formula & theory & minimum adsorbate–surface C–Ir distance [angstrom] & longest C-C bond length in the adsorbate [angstrom] & C–H bond distance in the adsorbate [angstrom] \\
\hline
CHCH$_2$CHC_ads on iridium (211) & rev-vdW-DF2 & 2.03 & 1.53 & 1.10 \\